Calculated properties

InSe, nanosheet, bilayer, 180° twist, Se on top of In | PBE+D3 | ionization potential (IP) 5.66 eV
MoSe2, sheet, two layers, turned 180°, Se over Mo | PBE+D3(BJ) | ionization potential (IP) 5.04 eV
MoSSe, sheet, two layers, turned 180°, S over Mo | DFT (r2SCAN) (remark: doubtful) | ionization potential (IP) 4.63 eV
MoSeTe, nanosheet | DFT (r2SCAN) (remark: doubtful) | ionization potential (IP) 5.68 eV
Ga2TeSe, sheet, two layers, turned 180°, Se over Ga | PBE+D3(BJ) (remark: doubtful) | ionization potential (IP) 4.82 eV
InTe, sheet | PBEsol+D3 | ionization potential (IP) 5.43 eV
SnSe2, nanosheet, 2L, θ = 0°, Se aligned over a deeper Se atom | rev-vdW-DF2 | ionization potential (IP) 6.11 eV
SnS2, nanosheet, bilayer, parallel stacking, S over S | DFT-LDA | ionization potential (IP) 6.91 eV
GaS, sheet, two layers, turned 180°, S over S | PBE+D3 | ionization potential (IP) 5.88 eV
GaInTe2, nanosheet, double layer, interlayer rotation 180°, Te–Te eclipsed across the interface | HSE06@PBE (remark: doubtful) | ionization potential (IP) 5.46 eV
NiClBr, nanosheet | DFT-LDA (remark: doubtful) | ionization potential (IP) 5.68 eV
GaInS2, nanosheet, bilayer, 180° twist, S on top of In | DFT (r2SCAN) (remark: doubtful) | ionization potential (IP) 6.64 eV
MoS2, nanosheet, bilayer, 180° twist, S on top of Mo | PBE+D3(BJ) | ionization potential (IP) 5.44 eV
In2SeS, nanosheet, two stacked monolayers, same orientation, selenium over hollow sites | PBE+D3(BJ) (remark: doubtful) | ionization potential (IP) 6.05 eV
Al2SeS, nanosheet | r2SCAN+D3(BJ) | ionization potential (IP) 6.22 eV
Sb2SeTe2, nanosheet, bilayer, parallel stacking, Te over Te | DFT-LDA (remark: doubtful) | ionization potential (IP) 5.34 eV